TaTe2 in Pnma | r2SCAN+rVV10 | reflectivity (450 nm): 34 % | reflectivity (550 nm): 34 % | reflectivity (633 nm): 39 % | reflectivity (650 nm): 40 %